Task: estimate the harmonic transition-state theory on r2SCAN+rVV10//rev-vdW-DF2 result for scission of surface-bound CH₃C(C)CCH₂ into surface-bound CH₃CC and CH₂C on Ru(0001) (remark: the same calculation in rev-vdW-DF2 missed its lab check on barriers).
Answer: log10(k1/s⁻¹), forward step, T = 200 °C 4.1, log10(k1/s⁻¹), forward step, T = 300 °C 5.7, log10(k1/s⁻¹), forward step, T = 400 °C 6.9 and log10 of the backward rate constant in site⁻¹ s⁻¹ at 300 °C and unit coverages 2.2

Task: estimate the harmonic transition-state theory on optB88-vdW//rev-vdW-DF2 result for protonation of adsorbed acac by N₂H₄* to form Hacac* and NH₂NH* on Rh(211) (Hacac: acetylacetone (enol), acac: acetylacetonate) (remark: the same calculation in rev-vdW-DF2 missed its lab check on barriers; a lower minimum lies just before the saddle).
Answer: log10 of the forward reaction rate per site in s⁻¹ at unit coverages and 200 °C 7.6, log10 of the forward reaction rate per site in s⁻¹ at unit coverages and 300 °C 8.2 and log10 of the forward reaction rate per site in s⁻¹ at unit coverages and 400 °C 8.7

Q: What does harmonic transition-state theory on optB88-vdW//rev-vdW-DF2 give for the surface reaction C₂H₅* + O* ⟶ CH₃CH* + OH* on the Ir(211) slab (remark: the same calculation in rev-vdW-DF2 missed its lab check on barriers)?
A: The log10 of the forward reaction rate per site in s⁻¹ at unit coverages and 200 °C is -1.6, the log10 of the forward reaction rate per site in s⁻¹ at unit coverages and 300 °C is 1.1, the log10 of the forward reaction rate per site in s⁻¹ at unit coverages and 400 °C is 2.9 and the log10 of the backward rate constant in site⁻¹ s⁻¹ at 300 °C and unit coverages is -1.0.

Q: What does harmonic transition-state theory on r2SCAN+rVV10//rev-vdW-DF2 give for the reaction Al(N(CH3)2)2(iPr-amd)* → Al(N(CH3)2)2* + iPr-amd* on Al/Co-terminated CoAl(110) (iPr-amd: N,N'-diisopropylacetamidinate) (remark: the same calculation in rev-vdW-DF2 missed its lab check on barriers; the slab's lower magnetic state isn't used)?
A: The log10(k1/s⁻¹), forward step, T = 200 °C is 12.7, the log10(k1/s⁻¹), forward step, T = 300 °C is 12.6, the log10(k1/s⁻¹), forward step, T = 400 °C is 12.5, the log10 of the backward rate constant in site⁻¹ s⁻¹ at 300 °C and unit coverages is 6.7 and the log10 γ at 300 °C, γ = reaction probability per gas-surface collision is 0.0.

Q: What does harmonic transition-state theory on RPBE//rev-vdW-DF2 give for the surface reaction CCHCHCHCC* + O* ⟶ CCCHCHCC* + OH* on the Mo(321) slab?
A: The log10 of the forward reaction rate per site in s⁻¹ at unit coverages and 200 °C is -4.8, the log10 of the forward reaction rate per site in s⁻¹ at unit coverages and 300 °C is -1.7, the log10 of the forward reaction rate per site in s⁻¹ at unit coverages and 400 °C is 0.5 and the log10 of the backward rate constant in site⁻¹ s⁻¹ at 300 °C and unit coverages is 0.4.

Q: What does harmonic transition-state theory on r2SCAN+rVV10//rev-vdW-DF2 give for Mo(NH₃)(PF₃)* → Mo(PF₃)* + NH₃* on the Mo/N-terminated β-Mo₂N(001) surface (remark: the same calculation in rev-vdW-DF2 missed its lab check on barriers)?
A: The log10(k1/s⁻¹), forward step, T = 200 °C is 7.6, the log10(k1/s⁻¹), forward step, T = 300 °C is 8.5 and the log10(k1/s⁻¹), forward step, T = 400 °C is 9.1.

Task: estimate the harmonic transition-state theory on RPBE//rev-vdW-DF2 result for the breakup of surface-bound HCN into surface-bound CH and N fragments on (100)-oriented, N/Ti-terminated TiN.
Answer: log10(k1/s⁻¹), forward step, T = 200 °C -17.4, log10(k1/s⁻¹), forward step, T = 300 °C -12.2, log10(k1/s⁻¹), forward step, T = 400 °C -8.5, log10 of the backward rate constant in site⁻¹ s⁻¹ at 300 °C and unit coverages 5.2 and log10 γ at 300 °C, γ = reaction probability per gas-surface collision -28.4

Q: What does harmonic transition-state theory on rev-vdW-DF2 give for the bond scission of adsorbed MoO(OH)Br₂ that gives MoOBr₂* and OH* on Si-terminated MoSi₂(112) with the tetragonal crystal structure (remark: this method missed its lab check on barriers; the surface itself rearranges)?
A: The log10(k1/s⁻¹), forward step, T = 200 °C is 11.4, the log10(k1/s⁻¹), forward step, T = 300 °C is 11.6, the log10(k1/s⁻¹), forward step, T = 400 °C is 11.8 and the log10 of the backward rate constant in site⁻¹ s⁻¹ at 300 °C and unit coverages is 5.0.